{"formula": "amorphous InGaZnO4 surface with 6.9 OH groups per nm²", "case": "band of the symmetric C-H stretch of CH3 bonded to Al (2 modes per cell) at the reacting site after the step O-H* + AlMe3 → O-AlMe2* + CH4, supercell cross-section 1.2 nm²", "xc": "r²SCAN+rVV10", "remark": "such values missed their lab check in r2SCAN+rVV10; one small patch, and a learned potential made the glass; the product may have lower forms", "harmonic wavenumber of the band's lowest mode [cm-1]": 2975, "harmonic wavenumber of the band's highest mode [cm-1]": 2985, "harmonic wavenumber (as seen by a field normal to the surface) [cm-1]": 2985, "harmonic wavenumber (as seen by a field parallel to the surface) [cm-1]": 2978}
{"formula": "vacuum-separated Hf0.5Zr0.5O2 (011) slab containing 8 cation layers and constructed from the monoclinic structure (space group P21/c)", "case": "Hf and Zr ordered on alternate planes, 3 peroxide-forming O added to each side of the 38 Å² slab cell", "xc": "one-shot HSE06 on r²SCAN+rVV10 orbitals and geometries", "remark": "not checked against measurements; the k-mesh can miss a band edge", "ionisation energy (face with the higher vacuum level) [eV]": 8.43, "ionisation energy (face with the lower vacuum level) [eV]": 7.64, "electron affinity (face with the higher vacuum level) [eV]": 3.65, "electron affinity (face with the lower vacuum level) [eV]": 2.86, "calculated band gap (counting any surface states) [eV]": 4.78}
{"formula": "the aqueous oxidation of the Si-Si bond of SiH(OH)2-SiH3 (a cluster model of silicon) by ClO⁻", "case": "3 further explicit waters, etchant at 1 mol/L, multistep oxidation", "xc": "ωB97M-V/SMD//B3LYP-D4", "remark": "this method missed its lab check", "Gibbs energy of the reactant complex relative to the separated reactants (25 °C) [kJ/mol]": 12.8, "Gibbs energy of the first transition state relative to the separated reactants (Si-O forms, 25 °C) [kJ/mol]": 34.2, "Gibbs energy of the intermediate relative to the separated reactants (adduct, 25 °C) [kJ/mol]": 19.0, "Gibbs energy of the second transition state relative to the separated reactants (Si-O forms, Si-Si breaks and O-Cl breaks, 25 °C) [kJ/mol]": 35.7, "Gibbs energy of the product complex relative to the separated reactants (25 °C) [kJ/mol]": -523.5}
{"formula": "scandium-doped HfO2 in the polar Pca2_1 phase, Sc on 12.5% of cation sites with compensating V_O on 3.12% of O sites", "case": "(001) epitaxial film, +2% biaxial strain, alloy modeled by one Hf28Sc4O62 SQS", "xc": "r²SCAN+rVV10", "mean polar displacement of the anions from their fluorite sites [Å]": 0.269}
{"formula": "an SnS-type monolayer of SnGeSSe (Ge and S above, Sn and Se below)", "case": "relaxed from a polar start", "xc": "DFT-r2SCAN", "remark": "not checked against measurements", "valence band maximum relative to the vacuum above [eV]": -5.374, "conduction band minimum relative to the vacuum above [eV]": -3.947}
{"formula": "non-crystalline Ta3N5", "case": "reaction Ta-N + H2 → Ta-H + H-N of one molecule with one Ta-N bond, at one 2.2 Å bond chosen for a low-lying TS, where the attacked Ta has 6 N neighbors and the leaving N has 4 Ta, at 96°, 98° and 160° to the bond", "xc": "PBE0-D3(BJ) on r²SCAN+rVV10 geometries", "remark": "a learned potential made the glass; the attacked bond doesn't fully break", "calculated gap of the cell at Γ (at the transition state) [eV]": 2.98, "calculated gap of the cell at Γ (in the product) [eV]": 3.06}
{"formula": "diamond cubic Si", "sg": "Fd-3m", "case": "Sn on Si's site next to Te on Si's site, charge +1, spin 1/2, about C3v symmetry, nucleus: Si with 4 Si at 2.35 to 2.36 Å, 5.74 Å from the atom with the most spin, mean of 3 alike", "xc": "DD-PBE0 on HSE06 geometries", "remark": "probably depends on the cell's size; the isotropic part lacks core polarization", "isotropic ²⁹Si hyperfine coupling a [MHz]": -18.1, "axial ²⁹Si hyperfine coupling b (A∥ = a + 2b) [MHz]": -0.24}
{"formula": "the aqueous conversion of [Fe(C10H13N2O8)(H2O)] (distorted octahedral, sextet, ligand bound by 2 amine N and 3 carboxyl O, protonated at carboxyl O) to [Fe(C10H13N2O8)] (octahedral, sextet, ligand bound by 2 amine N and 4 carboxyl O, protonated at carboxyl O)", "case": "balanced by liquid water; ligand, in any protonation state: ethylenediaminetetraacetate", "xc": "PBE0-D3(BJ)/SMD//B3LYP-D4 with no outer waters", "remark": "not checked against measurements", "standard Gibbs energy change at 25 °C [kJ/mol]": -4.1}